Simulation summary

Within PBEsol, Pd is found to have a DOS within ~0.2 eV of E_F of 2.115 states/eV per atom, a mean Fermi velocity ⟨v_F⟩ of 2.986 10⁵ m/s, an arithmetic mean of the Voigt and Reuss shear moduli of 53.96 GPa, a Young's modulus (Voigt–Reuss–Hill average) of 148.8 GPa, an elastic stiffness constant C11 of 247.4 GPa and an elastic stiffness constant C12 of 184.1 GPa. In the lab, Pd (Fm-3m) shows a shear modulus of 44.1 GPa (polycrystal, 293 K), a Young's modulus of 113 GPa (291 K), a C11 of 234 GPa and a C12 of 176 GPa (cubic, single crystal). Within PBE, monoclinic Fe₂CoPd₂Ni₃ [No. 12] is found to have a DOS within ~0.2 eV of E_F of 0.712 states/eV per atom, a DOS spin polarization near E_F of -60.74 % and a max. atomic spin moment m_s of 2.947 μB. Within SCAN, monoclinic SnSi₃CGe₃ [No. 6] (under biaxial strain of +1% in the (001) plane) is found to have a DOS within ~0.2 eV of E_F of 0.115 states/eV per atom. Within PBE, CsCl-type LaMg is found to have a DOS within ~0.2 eV of E_F of 1.014 states/eV per atom and a mean Fermi velocity ⟨v_F⟩ of 3.734 10⁵ m/s. rhombohedral RuCo₂NiSi₄ [No. 166] (-2.4% uniaxial deformation along [112̄0]) was studied in PBEsol, where its DOS within ~0.2 eV of E_F equals 0.389 states/eV per atom. Within LAK, trigonal ordered W₀.₅Mo₀.₅SiC₂ [No. 156] (under biaxial strain of +1% in the (0001) plane) is found to have a DOS within ~0.2 eV of E_F of 0.363 states/eV per atom. tetragonal TiNb₂N₃ [No. 139] was studied in LDA, where its DOS within ~0.2 eV of E_F equals 0.493 states/eV per atom. Within LDA, cubic Ca₃BaO [No. 221] is found to have a DOS within ~0.2 eV of E_F of 0.698 states/eV per atom. Within PBE, trigonal NbAlN₂ [No. 156] is found to have a DOS within ~0.2 eV of E_F of 0.446 states/eV per atom, a mean Fermi velocity ⟨v_F⟩ of 3.029 10⁵ m/s, an isotropically averaged Drude plasma energy of 3.156 eV, a Drude ħω_p (ab-plane component) of 3.211 eV, a c-axis unscreened plasma energy of 3.043 eV and a (ρλ)_avg over directions of 16.81 10⁻¹⁶ Ω m². Zr₂CS MAX phase (under biaxial strain of -1.2% in the (112̄0) plane) was studied in PBEsol, where its DOS within ~0.2 eV of E_F equals 0.196 states/eV per atom, its E_strain equals 5.197 meV atom⁻¹ and its avg. in-plane stress (+ = tension) equals -4.525 GPa. trigonal GeSiCSn [No. 156] (+3.6% uniaxial deformation along [0001]) was studied in LDA, where its DOS within ~0.2 eV of E_F equals 0.114 states/eV per atom. Within LDA, orthorhombic ordered Hf₀.₇₅Zr₀.₂₅N [No. 44] (+2% uniaxial deformation along [010]) is found to have a DOS within ~0.2 eV of E_F of 0.273 states/eV per atom. orthorhombic ordered Zr₀.₅Ti₀.₅H [No. 47] (under biaxial strain of -1% in the (010) plane) was studied in LAK, where its DOS within ~0.2 eV of E_F equals 0.450 states/eV per atom and its mean Fermi velocity ⟨v_F⟩ equals 3.375 10⁵ m/s. tetragonal CaNaO₂ [No. 123] was studied in r2SCAN, where its DOS within ~0.2 eV of E_F equals 1.608 states/eV per atom and its mean Fermi velocity ⟨v_F⟩ equals 0.992 10⁵ m/s. rhombohedral BVCSi [No. 160] was studied in r2SCAN+rVV10, where its DOS within ~0.2 eV of E_F equals 0.379 states/eV per atom and its mean Fermi velocity ⟨v_F⟩ equals 3.874 10⁵ m/s. Within LDA, monoclinic Co₂SSb₂O [No. 6] (remark: doubtful) is found to have a DOS within ~0.2 eV of E_F of 0.243 states/eV per atom. EuGaAl3 [I-4m2] (+2% biaxial strain in the (001) plane) was studied in PBEsol (remark: doubtful), where its DOS within ~0.2 eV of E_F equals 0.391 states/eV per atom and its DOS spin polarization near E_F equals 37.44 %. Within WC, hexagonal LaCuSn [No. 194] (remark: doubtful) is found to have a DOS within ~0.2 eV of E_F of 0.272 states/eV per atom. Within PBE, rocksalt SmO (3 GPa) is found to have a DOS within ~0.2 eV of E_F of 3.307 states/eV per atom, a mean Fermi velocity ⟨v_F⟩ of 0.581 10⁵ m/s, a DOS spin polarization near E_F of 95.46 % and a max. atomic spin moment m_s of 5.488 μB. orthorhombic ordered PtGe₀.₅Si₀.₅ [No. 51] was studied in PBEsol, where its DOS within ~0.2 eV of E_F equals 0.183 states/eV per atom. Within AM05, orthorhombic VSi [No. 65] is found to have a DOS within ~0.2 eV of E_F of 0.725 states/eV per atom. Within PW91, tetragonal Ta₂In₃ [No. 83] is found to have a DOS within ~0.2 eV of E_F of 0.567 states/eV per atom. monoclinic SnReS₄ [No. 10] was studied in rev-vdW-DF2, where its DOS within ~0.2 eV of E_F equals 0.622 states/eV per atom. tetragonal SrIn₂Si₂ [No. 139] (at the lattice parameters of SrAg₂Si₂) was studied in PBE+D3(BJ), where its DOS within ~0.2 eV of E_F equals 0.483 states/eV per atom.